HSE run on tetragonal BaGaMg in #129, Mg-site In (In_Mg), 1 of 8 replaced finished: electronic density of states near the Fermi level (within about 0.4 eV) = 0.518 states/eV per atom
OFR2 run on hexagonal GaN2Ti3 in #194, N-site C (C_N), 1 of 16 replaced finished: electronic density of states near the Fermi level (within about 0.4 eV) = 0.480 states/eV per atom
PBEsol+SOC run on rhombohedral KS2Tm in #166 finished: electronic density of states near the Fermi level (within about 0.2 eV) = 1.899 states/eV per atom, max. atomic spin moment ms = 1.492 μ_B, maximum absolute site-resolved orbital moment m_orb = 2.573 μ_B
TM run on cubic InPdPtY in #216, (1 1 0) slab, film 7.1 angstroms in thickness finished: electronic density of states near the Fermi level (within about 0.2 eV) = 0.597 states/eV per atom
PET-OMat-S+D3(BJ) (machine-learned potential) run on NaLi3C4N4 in Pm finished: formation energy = -0.29 eV per atom
GGA-PBEsol run on tetragonal BaIn2PtRh in #129 finished: bulk modulus K = 86 GPa
GGA-PBEsol run on WNi3 in P63/mmc, (0001) surface, 8.4 Å film finished: workfunction = 5.22 eV
HSE run on W3MoS3Te5 in P1, neutral W vacancy (site 1 of 3), 24-atom cell, from the pure elements (remark: doubtful: it includes the strain energy of another functional's geometry) finished: E_f = 3.39 eV